[ωB97M-V/C-PCM//B3LYP-D4] HF2⁻-induced splitting of Ge(OH)3-OGe(OH)3 (GeO2 model cluster) at its Ge–O bond under aqueous conditions, no further explicit waters, etchant at 1 mol/L, associative path (remark: this method missed its lab check; the vibrations don't confirm a saddle; with so few waters the barrier may be far off): Gibbs energy of activation at 25 °C taken as the largest increase from the reactants or any preceding minimum = 34.1 kJ/mol, log10 of the reaction rate per bond in 1/s from the Eyring equation at 25 °C with 1 M etchant = 6.8
[r²SCAN] an O vacancy near the interface of SiO2 on Si(110), 3.4 Å into the amorphous SiO2 from interface 2, at a site bonded to 2 Si (remark: one site in one model; shallow levels aren't counted): thermodynamically stable charge state across the entire band gap of Si = 0.00 e
[DD-PBE0 on HSE06 geometries] monoclinic ZrO2 [P21/c], Pd on Zr's site, charge +1, spin 1/2, about C1 symmetry, nucleus: Zr with 7 O at 2.05 to 2.36 Å, 2.36 Å from the atom with the most spin (remark: hardly checked against measurements for such a metal; a lower, rearranged state exists; the isotropic part is numerically unsure by about 3 MHz; the isotropic part lacks core polarization): a_iso(⁹¹Zr) = 6.57 MHz
[rev-vdW-DF2 on r²SCAN+rVV10 geometries] amorphous Ta2O5 network, reaction Ta-O + H2S → Ta-SH + H-O of one molecule with one Ta-O bond, for cleavage of one 2.01 Å bond selected for a low transition-state energy, where the attacked Ta has 5 O neighbors and the departing O has 3 Ta neighbors, with angles of 100° and 141° to the bond at that O (remark: the same calculation in r2SCAN+rVV10 missed its lab check on reaction energies; a learned potential made the glass; the search is unsure in glasses with a metal; the attacked bond doesn't fully break; the product is barely a minimum): ΔEr with respect to the isolated gas molecule and the empty glass host (exothermic if < 0) = 0.80 eV
[PBEsol on rescaled r²SCAN geometries] Ni2Al3 [P-3m1, #164] (remark: not checked against measurements): bulk ballistic conductance per unit area along [2-1-10] at 300 K = 0.596 ×10¹⁵ S/m²
[transition-state theory on HSE06-D3(BJ)//r²SCAN+rVV10 with a CCSD(T) cluster correction] H-terminated Si(100)-(2×1) with one H per dimer atom, reaction Si-H* + BEt3 → Si-BEt2* + C2H6 (ligand exchange on a hydrogen-ended surface), simulation box cross-sectional area: 1.18 nm2 (remark: not checked against measurements): base-10 log of the elementary-step rate constant, in s⁻¹, from the adsorbed initial state at 100 °C = -2.6, base-10 log of the elementary-step rate constant, in s⁻¹, from the adsorbed initial state at 200 °C = 0.6, base-10 log of the elementary-step rate constant, in s⁻¹, from the adsorbed initial state at 300 °C = 2.6, base-10 log of the elementary-step rate constant, in s⁻¹, from the adsorbed initial state at 400 °C = 4.1
[harmonic transition-state theory on optB88-vdW//rev-vdW-DF2] reaction AlH3(N(CH3)3)* → AlH2(N(CH3)3)* + H* on Al/Ir-terminated IrAl(110) precovered with 6.8 Cl per nm², slab area 1.02 × 10⁻¹⁴ cm² per cell (remark: the same calculation in rev-vdW-DF2 missed its lab check on clean surfaces' barriers; the saddle has no imaginary mode on a rigid slab; any barrier to entering the layer is left out; may be too fast, as any rise to the separated fragments isn't counted): log10 of the probability of reaction per impinging gas molecule at 300 °C, provided the layer does not block it = 0.0
[PBEsol on HSE06 geometries] sapphire (aluminum(III) oxide), molybdenum on the aluminum site (Mo_Al), charge 0, spin 3/2, about C3 symmetry, nucleus: Al with 6 O at 1.84 to 1.98 Å, 3.53 Å from the atom with the most spin, mean of 3 alike (remark: the isotropic part lacks core polarization): isotropic component of the aluminum-27 hyperfine interaction = 5.69 MHz, ²⁷Al dipolar hyperfine coupling b (A∥ = a_iso + 2b) = 0.63 MHz
[PBEsol (partly with r²SCAN force constants) + T-matrix] 4H-carborundum [P63mc, #186], hydrogen on the carbon site (H_C), 4H, C k site, +1 charge state, off-center H (remark: not checked against measurements; the defect's scattering is probably a little low; a charged defect's resonance can depend on the cell's size; from a small supercell, whose images affect the defect strongly; rough, as an atom is too loosely held to be harmonic): lowest frequency of resonant phonon scattering, identified from phase shifts, sharp or broad = 3.7 THz
[RPBE//rev-vdW-DF2] reaction cyclo[CH2CH2CHCHCH]* → CpH* + H* on Si-terminated ZrSi2(021) (axes c < a < b) (remark: not checked against measurements): reaction energy relative to isolated adsorbed species, without coadsorbate interactions = 0.08 eV
[G0W0@ωB97X-D3(BJ)//ωB97X-D3(BJ)] gaseous InMe2(NiPr2), name: (diisopropylamido)dimethylindium (remark: not checked against measurements): EB of occupied level 20 (numbered from the HOMO, degenerate levels grouped) = 23.8 eV, EB of occupied level 21 (numbered from the HOMO, degenerate levels grouped) = 24.6 eV, EB of occupied level 22 (numbered from the HOMO, degenerate levels grouped) = 27.0 eV
[transition-state theory on r²SCAN+rVV10 with PBEsol's prefactor] isolated Cr(ads) at step B (triangular microfacet) of Ru(0001) (remark: this method missed its lab check on barriers; the program warned about an electronic state; functionals disagree on its spin; the slab's magnetism may be an artefact): Γ_hop per path for step descent at 25 °C = 3000 s⁻¹, Γ_hop per path for step descent at 100 °C = 250000 s⁻¹, Γ_hop per path for step descent at 250 °C = 3.8e+07 s⁻¹, Γ_hop per path for step descent at 400 °C = 6.2e+08 s⁻¹
[rev-vdW-DF2//r²SCAN+rVV10] α-cristobalite SiO2(101) slab with 4.9 single Si–OH groups per square nanometer of surface, reaction O-H* + GeCl4 + MeNH2 → O-GeCl3* + MeNH2·HCl (first ligand exchange), simulation box cross-sectional area: 1.63 nm2 (remark: r2SCAN+rVV10 missed its lab check on barriers): intrinsic activation energy (adsorbed state to transition state) = 0.32 eV, transition-state energy relative to the separated reactants = -1.00 eV, Ea,rev (from adsorbed products) = 0.74 eV, overall barrier height including desorption, max(Ej − Ei) over all states i and later states j = 1.32 eV
[r²SCAN] Dy2O3 [Ia-3], Cr on Dy's site, on the 8a site with 6 O neighbours at a mean 2.28 Å: Bader charge of the Cr atom in charge state +3 = 2.26 e, Bader charge of the Cr atom in charge state +2 = 2.19 e, Bader charge of the Cr atom in charge state +1 = 2.07 e, Bader charge of the Cr atom in charge state 0 = 1.85 e, Bader charge of the Cr atom in charge state -1 = 1.45 e
[HSE06-D3(BJ)//r²SCAN+rVV10 with a ωB97M-V cluster correction] Ge(001)-(2×1):Cl surface, apart from the reacting sites, reaction AsH2C(CH3)3(g) → AsHC(CH3)3* + H* (dissociative adsorption) at the two atoms of one dimer (bare Ge and bare Ge), slab model with a 2.56 nm² lateral cell (remark: not checked against measurements): E_ads before reaction (negative = bound) = -1.99 eV, reaction energy from separated reactants to product = -2.00 eV
[optB88-vdW//rev-vdW-DF2] the reaction Sc(Me-amd)Cp2* → Sc(cyclo[CCHCHCHCH])(Me-amd)(Cp)* + H* on Al/Sc-terminated Al3Sc(111) precovered with 6.9 CH3 per nm², 2.03 nm² cell, Me-amd: N,N'-dimethylacetamidinate (remark: the same calculation in rev-vdW-DF2 missed its lab check on clean surfaces' barriers): forward barrier Ea,fwd, referenced to the adsorbed reactant = 1.99 eV, transition-state energy referenced to the vapor-phase reactant = 1.06 eV